Calculated properties

Calculations on an O atom (bonded to 1 In and 2 Ga; 2.92 Å from the defect) at an O vacancy holding one H (charge +1; as H on metal; the missing O was bonded to 2 Ga; nearest metals Ga at 1.8 Å, Ga at 2.0 Å, Ga at 2.7 Å, In at 3.3 Å and In at 3.6 Å) in non-crystalline In-Ga oxide of metal composition In:Ga = 1:2 with LAK on r²SCAN geometries (remark: such values missed their lab check; a learned potential made the glass) yield a quadrupole coupling C_Q of ¹⁷O of 4.47 MHz.
With r2SCAN, we obtain for an O atom (bonded to 3 Ga; 2.21 Å from the defect) at an O vacancy (charge +2; the missing O was bonded to 4 Ga; nearest metals Ga at 2.0 Å, Ga at 2.1 Å, Ga at 2.3 Å, Ga at 2.4 Å and Ga at 3.6 Å) in amorphous Ga-Zn oxide (Ga:Zn = 5:1) (remark: such values missed their lab check; a learned potential made the glass) a quadrupole coupling C_Q of ¹⁷O of 6.52 MHz and a field-gradient asymmetry η of 0.62.
With LAK on r²SCAN geometries, we obtain for an O atom (bonded to 3 Ga; 2.90 Å from the defect) at interstitial H (charge -1; as a hydroxyl; nearest metals Ga at 2.5 Å, Zn at 2.5 Å, Ga at 2.5 Å, Ga at 2.5 Å and Ga at 2.7 Å) in amorphous In-Ga-Zn-O (In:Ga:Zn = 1:4:1) (remark: such values missed their lab check; a learned potential made the glass; metals trap two of the electrons, and in HSE06 such forms are almost never as stable as charge +1; includes a lasting rearrangement of the glass) a quadrupole coupling C_Q of ¹⁷O of -3.49 MHz.